First-principles data

When C₄Br₄S₃ (No. 2) (cell parameters taken from C₄Cl₄S₃) is calculated with PET-MAD-S 1.6+D3(BJ) (machine-learned potential), the VRH shear modulus G is 7.86 GPa, the polycrystalline Young's modulus (Hill) is 20.68 GPa and the Poisson's ratio ν_H in the Hill approximation is 0.316.
We ran PET-OMat-S (machine-learned potential) on FeCo₇ (No. 65) and found that its volume is 11 Å³/atom.